According to r2SCAN, TlFeSe2(100) surface in C2/m (thickness t = 10.3 Å) (remark: not the ground state; doubtful) has an electron work function of 4.0 eV.

According to LDA, BaZnIn4(110) surface in Cmcm (thickness t = 13.5 Å) has a density of states within about 0.2 eV of the Fermi energy of 0.402 states/eV per atom.

At the SG4 level, Ca2Ni2Ga3 in C2/m shows a density of states within about 0.2 eV of the Fermi energy of 0.423 states/eV per atom.

According to BEEF-vdW, a substitutional In impurity at the Ag site in AgCuAl3 in P-3m1 (1/8 substitution) (remark: doubtful: it includes the strain energy of another functional's geometry) has a substitution energy E_sub of 1.3 eV.